Q: What does rVV10 give for a neutral Sb vacancy (site 2 of 2) in BiInSb2Te6 (space group P1) (30-atom cell, from the pure elements)?
A: The formation energy is 1.87 eV.

Q: What does LDA+SOC give for a neutral La vacancy (next to 2 Po and 4 Te) in La4PoTe3 (space group Pm-3m) (32-atom cell, from the pure elements) (remark: doubtful: it includes the strain energy of another functional's geometry)?
A: The formation energy is 1.66 eV.